{"compound": "PtTa2S4Se2", "space_group": "C2/m", "method": "rVV10", "electronic DOS in a window of about ±0.2 eV centered on the Fermi energy [states/eV per atom]": 0.172}